Calculated properties

bare α-Al2O3 (0001) substrate, surface Al atom (bonded to 3 O, and to Cl of the adsorbate; 0.2 Å above the adsorbate-free surface's top heavy atom) beside intact adsorbed SiCl4, coverage 0.73 × 10¹⁴ cm⁻² by PBEsol ΔSCF on r2SCAN+rVV10 geometries (remark: its lab check passed, but had no case like this; at best metastable, as a reacted form is lower) -> Al 2p3/2 relative binding energy (substrate line set to zero) 0.19 eV